First-principles data

| Compound | Symmetry | System | lab value | Method | Result |
|---|---|---|---|---|---|
| Ca₂O₄V | Pbam, orthorhombic | non-spin-polarized | - | r2SCAN | theoretical bandgap 0.00 eV |
| CTe₂ (carbon ditelluride) | Pbcn, orthorhombic | -0.8% (001) biaxial strain | - | HSEsol | theoretical direct band gap 1.489 eV; directionally averaged hole effective mass (harmonic mean) 0.449 m₀ |
| Co₂MnSn | Fm3̄m, cubic | - | saturation moment per atom = 1.27 μB | PBEsol | net spin moment 1.25 μB/atom |
| Al₃Ir₂Rh₄Sn₃ | Pmmm, orthorhombic | - | - | TASK | theoretical bandgap 0.00 eV |